Q: What does r2SCAN give for the Ba-Sr-Pt-Au compound BaSrPtAu (space group P3m1, no. 156)?
A: The ΔH$_{f}$ is -0.8 eV/atom.

Task: estimate the r2SCAN+rVV10 result for C$_{14}$H$_{11}$FN$_{2}$OS (space group P$\bar{1}$, no. 2).
Answer: S NQCC (absolute value) 33.7 MHz, highest S NQR frequency 18.9 MHz, principal EFG component V$_{zz}$ at the F site 27.4 ×10²¹ V/m² and η$_{Q}$(F) 0.18